First-principles data

The neutral V_Cl defect in ClPZr (P3m1) (biaxial ε∥ = +0.8% on (0001), 27 atoms/cell) was studied in PBE+D3(BJ), where its maximum atom-resolved spin moment equals 0.082 μ_B.

Within LAK, zircon-type GdO₄V is found to have a maximum atom-resolved spin moment of 6.702 μ_B.